half-Heusler HfCoBi [F-43m] / HLE16 / linear birefringence (e-ray index minus o-ray index): 0.000
Mg5STe4 [I-4m2] / PBEsol / linear birefringence (e-ray index minus o-ray index): 0.018
PbTiF6 [Fm-3m], uniaxial [001] strain of +3% / r2SCAN (remark: doubtful) / linear birefringence (e-ray index minus o-ray index): -0.005
Ti4Pd3PtGe4 [P-43m] / r2SCAN / linear birefringence (e-ray index minus o-ray index): 0.000